Task: estimate the PBE result for WNb (space group Pm-3m) (at 4 GPa).
Answer: density of states within about 0.2 eV of the Fermi level 0.593 states/eV per atom, mean Fermi velocity 8.087 10⁵ m/s, shear modulus (Hill average) 86.29 GPa, Young's modulus (Hill average) 232.3 GPa, elastic constant C11 399.9 GPa and elastic constant C12 177.5 GPa

Q: What does RPBE give for Ta3Hg (space group Pm-3m)?
A: The density of states within about 0.2 eV of the Fermi level is 1.275 states/eV per atom and the mean Fermi velocity is 3.577 10⁵ m/s.

Q: What does r²SCAN give for Pb2CaLi (space group F-43m)?
A: The density of states within about 0.2 eV of the Fermi level is 0.404 states/eV per atom and the mean Fermi velocity is 6.585 10⁵ m/s.

Task: estimate the WC result for Zn5Sr (space group P6/mmm).
Answer: density of states within about 0.2 eV of the Fermi level 0.355 states/eV per atom

Q: What does LAK give for thorium diantimonide (ThSb2) (space group P4/nmm)?
A: The density of states within about 0.2 eV of the Fermi level is 0.361 states/eV per atom.

Task: estimate the PBE result for GaMo3 (space group Pm-3n) (at the lattice parameters of Cr3Ga).
Answer: density of states within about 0.2 eV of the Fermi level 0.265 states/eV per atom

Task: estimate the PBE result for V2CO (space group P-6m2) (remark: doubtful).
Answer: density of states within about 0.2 eV of the Fermi level 0.155 states/eV per atom

Q: What does PBE+D3(BJ) give for Zn3Se2Te (space group P-3m1)?
A: The density of states within about 0.2 eV of the Fermi level is 0.245 states/eV per atom, the shear modulus (Hill average) is 34.78 GPa, the Young's modulus (Hill average) is 89.99 GPa, the elastic constant C11 is 115.9 GPa, the elastic constant C12 is 52.27 GPa and the elastic constant C13 is 49.15 GPa.

Q: What does rev-vdW-DF2 give for SnSi2 (space group I4/mmm)?
A: The density of states within about 0.2 eV of the Fermi level is 0.469 states/eV per atom and the mean Fermi velocity is 11.70 10⁵ m/s.

Task: estimate the r²SCAN result for WVN2 (space group R-3m) (P = 10 GPa) (remark: doubtful).
Answer: density of states within about 0.2 eV of the Fermi level 0.730 states/eV per atom and mean Fermi velocity 3.738 10⁵ m/s

Task: estimate the PBE result for TaRuRhAl (space group P4mm).
Answer: density of states within about 0.2 eV of the Fermi level 0.582 states/eV per atom and mean Fermi velocity 4.264 10⁵ m/s

Experiment gives unstrained RhMn (tetragonal CuAu (L1_0) type, P4/mmm) an ordered moment of 2.3 μB (for Mn, 77 K, neutron diffraction).
Q: What does PBE give for CsCl-type RhMn (biaxially strained by -2% in the (001) plane)?
A: The density of states within about 0.2 eV of the Fermi level is 0.763 states/eV per atom, the spin polarisation near the Fermi level is 75.53 %, the largest spin moment on one atom is 3.371 μB, the energy relative to the unstrained cell is 8.809 meV/atom and the mean in-plane stress, positive in tension is -4.885 GPa.

Task: estimate the r²SCAN result for SnIn2CdSb4 (space group Cm) (biaxially strained by -0.75% in the (001) plane) (remark: doubtful).
Answer: density of states within about 0.2 eV of the Fermi level 0.021 states/eV per atom

Task: estimate the PBE result for Ni3Mn3AsP2 (space group P-6) (biaxially strained by +2.4% in the (0001) plane).
Answer: density of states within about 0.2 eV of the Fermi level 0.742 states/eV per atom, spin polarisation near the Fermi level -57.80 % and largest spin moment on one atom 2.421 μB

Q: What does LDA give for hexagonal WC (space group P-6m2) (-1.5% biaxial strain in the (0001) plane)?
A: The density of states within about 0.2 eV of the Fermi level is 0.137 states/eV per atom.

Task: estimate the PBE result for TaTiC2 (space group Pmm2).
Answer: density of states within about 0.2 eV of the Fermi level 0.820 states/eV per atom

Task: estimate the AM05 result for fcc metallic lead.
Answer: density of states within about 0.2 eV of the Fermi level 0.490 states/eV per atom and mean Fermi velocity 14.31 10⁵ m/s

Task: estimate the PBEsol result for Ni2RhMo (space group P3m1).
Answer: density of states within about 0.2 eV of the Fermi level 1.321 states/eV per atom, mean Fermi velocity 2.587 10⁵ m/s, Drude plasma energy (mean over directions) 5.028 eV, Drude plasma energy (in the basal plane) 5.478 eV, Drude plasma energy (along c) 3.978 eV and resistivity times mean free path, ρλ (mean over directions) 7.068 10⁻¹⁶ Ω m²

Q: What does MS2 give for SnAuCe (space group P6_3mc)?
A: The density of states within about 0.2 eV of the Fermi level is 1.950 states/eV per atom, the spin polarisation near the Fermi level is 95.30 % and the largest spin moment on one atom is 0.773 μB.

Task: estimate the r²SCAN+rVV10 result for SnHfSe3Te (space group P3m1).
Answer: density of states within about 0.2 eV of the Fermi level 0.099 states/eV per atom

Task: estimate the SCAN result for Fe2NF (space group P-4m2) (P = 5 GPa).
Answer: density of states within about 0.2 eV of the Fermi level 0.580 states/eV per atom, mean Fermi velocity 1.993 10⁵ m/s, spin polarisation near the Fermi level -63.02 % and largest spin moment on one atom 2.076 μB

Task: estimate the vdW-DF result for Mo2W3 (space group I4/mmm).
Answer: density of states within about 0.2 eV of the Fermi level 0.530 states/eV per atom

Q: What does LDA give for CuAgZr4 (space group C2/m) (biaxially strained by +2.25% in the (010) plane)?
A: The density of states within about 0.2 eV of the Fermi level is 0.727 states/eV per atom.

Task: estimate the r²SCAN result for Hf2CSn MAX phase.
Answer: density of states within about 0.2 eV of the Fermi level 0.341 states/eV per atom